Crystal	System	Functional	Remark	Result
O vacancy with added 2 H near the interface of HfO2/SiO2 on Si(001) (model 2)	depth 0.0 Å in the Si, upper (001) face against SiO2, interface 1	HISS	one site in one model; a metastable level in HSE06; the same calculation in HSE06 missed its lab check	+2/+1 trap level above the silicon valence band edge 0.62 eV
N on Si's site near the interface of SiO2 on Si(001) (model 3)	7.3 Å into the Si from interface 1	TASK	one site in one model; the same calculation in HSE06 missed its lab check	0/-1 trap level above the silicon valence band edge 0.73 eV